* orthorhombic GeNi (Pnma, orthorhombic): r²SCAN elastic constant (C44) 75.9 GPa, elastic constant (C55) 117 GPa, elastic constant (C66) 116 GPa
* Co$_{2}$IrNb (Cmcm, orthorhombic): r²SCAN elastic constant (C11) 363 GPa, elastic constant (C12) 172 GPa, elastic constant (C13) 111 GPa, elastic constant (C22) 411 GPa, elastic constant (C23) 106 GPa, elastic constant (C33) 420 GPa
* VMnCoIr (Pmmm): r²SCAN elastic constant (C44) 66.3 GPa, elastic constant (C55) 154 GPa, elastic constant (C66) 145 GPa
* AuCaSb (P6$_{3}$/mmc, hexagonal): r²SCAN elastic constant (C11) 143 GPa, elastic constant (C12) 78.9 GPa, elastic constant (C13) 21.7 GPa, elastic constant (C33) 66.1 GPa, elastic constant (C44) 19.4 GPa
* PtDyF$_7$ (P2$_1$/c): r²SCAN elastic constant (C46) -22.2 GPa
* Fe3CrV4O16 (C2): r2SCAN+U elastic constant (C44) 41.3 GPa, elastic constant (C55) 42.4 GPa, elastic constant (C66) 83.7 GPa, elastic constant (C15) -12.2 GPa, elastic constant (C25) -9.7 GPa, elastic constant (C35) -13.8 GPa
* Au$_{2}$Ba$_{2}$In (C2/c, monoclinic): r²SCAN elastic constant (C11) 50.0 GPa, elastic constant (C12) 27.7 GPa, elastic constant (C13) 30.3 GPa, elastic constant (C22) 61.0 GPa, elastic constant (C23) 33.8 GPa, elastic constant (C33) 65.9 GPa
* FeO$_{3}$Tl (Pnma, orthorhombic): r2SCAN+U elastic constant (C11) 319 GPa, elastic constant (C12) 123 GPa, elastic constant (C13) 145 GPa, elastic constant (C22) 241 GPa, elastic constant (C23) 130 GPa, elastic constant (C33) 295 GPa
* Ge$_{5}$Si$_{11}$ (P1, triclinic): r²SCAN elastic constant (C24) 6.9 GPa, elastic constant (C25) -5.0 GPa, elastic constant (C26) 1.5 GPa, elastic constant (C34) -5.0 GPa, elastic constant (C35) 7.7 GPa, elastic constant (C36) 11.5 GPa
* Dy5S7 (C2/m): r²SCAN elastic constant (C11) 135 GPa, elastic constant (C12) 56.8 GPa, elastic constant (C13) 61.3 GPa, elastic constant (C22) 163 GPa, elastic constant (C23) 46.7 GPa, elastic constant (C33) 138 GPa
* LaPt$_{4}$Zn (Cmmm, orthorhombic): r²SCAN elastic constant (C44) 29.1 GPa, elastic constant (C55) 93.1 GPa, elastic constant (C66) 39.6 GPa
* CCs$_{2}$O$_{3}$ (P2$_{1}$/c, monoclinic): r²SCAN elastic constant (C44) 11.2 GPa, elastic constant (C55) 11.2 GPa, elastic constant (C66) 10.8 GPa, elastic constant (C15) -4.7 GPa, elastic constant (C25) -1.8 GPa, elastic constant (C35) -2.1 GPa
* Cr$_{3}$NNb$_{3}$ (Fd-3m, cubic): r²SCAN elastic constant (C11) 392 GPa, elastic constant (C12) 126 GPa, elastic constant (C44) 110 GPa
* Cu$_{2}$La$_{2}$O$_{5}$ (P4$_{2}$/m, tetragonal): r²SCAN elastic constant (C16) 29.6 GPa
* Co$_{4}$MnNi$_{4}$ (I4/mmm, tetragonal): r²SCAN elastic constant (C11) 351 GPa, elastic constant (C12) 72.7 GPa, elastic constant (C13) 168 GPa, elastic constant (C33) 280 GPa, elastic constant (C44) 138 GPa, elastic constant (C66) 45.3 GPa
* Ag$_{10}$O$_{13}$Si$_{4}$ (P-1, triclinic): r²SCAN elastic constant (C24) 2.1 GPa, elastic constant (C25) 6.9 GPa, elastic constant (C26) -3.8 GPa, elastic constant (C34) 6.0 GPa, elastic constant (C35) 5.8 GPa, elastic constant (C36) 11.2 GPa
* Sr(H2SO4)(HSO4)2 (P-1): r2SCAN+rVV10 elastic constant (C45) -5.1 GPa, elastic constant (C46) 3.1 GPa, elastic constant (C56) -3.3 GPa
* F$_{4}$NiZn (P-1, triclinic): r2SCAN+U elastic constant (C11) 138 GPa, elastic constant (C12) 60.3 GPa, elastic constant (C13) 82.2 GPa, elastic constant (C22) 122 GPa, elastic constant (C23) 62.4 GPa, elastic constant (C33) 181 GPa
* In$_{3}$Mg$_{4}$Rh$_{2}$ (C2/m, monoclinic): r²SCAN elastic constant (C11) 109 GPa, elastic constant (C12) 54.9 GPa, elastic constant (C13) 38.9 GPa, elastic constant (C22) 145 GPa, elastic constant (C23) 62.0 GPa, elastic constant (C33) 104 GPa
* CuGdSn (P6$_{3}$mc, hexagonal): r²SCAN elastic constant (C11) 160 GPa, elastic constant (C12) 57.4 GPa, elastic constant (C13) 49.4 GPa, elastic constant (C33) 114 GPa, elastic constant (C44) 66.9 GPa
* BiO$_{6}$Sr$_{2}$Ta (C2/m, monoclinic): r²SCAN elastic constant (C44) 67.3 GPa, elastic constant (C55) 67.9 GPa, elastic constant (C66) 28.5 GPa, elastic constant (C15) 8.6 GPa, elastic constant (C25) -14.9 GPa, elastic constant (C35) -23.5 GPa
* Cl$_{4}$CuPd (P-1, triclinic): r2SCAN+rVV10 elastic constant (C11) 27.1 GPa, elastic constant (C12) 8.9 GPa, elastic constant (C13) 12.5 GPa, elastic constant (C22) 23.7 GPa, elastic constant (C23) 14.0 GPa, elastic constant (C33) 87.4 GPa
* CoMn$_{2}$Pd (P4/mmm, tetragonal): r²SCAN elastic constant (C11) 238 GPa, elastic constant (C12) 120 GPa, elastic constant (C13) 119 GPa, elastic constant (C33) 220 GPa, elastic constant (C44) 107 GPa, elastic constant (C66) 110 GPa
* MgMnO$_{5}$Si (P-1, triclinic): r2SCAN+U elastic constant (C11) 286 GPa, elastic constant (C12) 99.5 GPa, elastic constant (C13) 57.9 GPa, elastic constant (C22) 292 GPa, elastic constant (C23) 96.7 GPa, elastic constant (C33) 283 GPa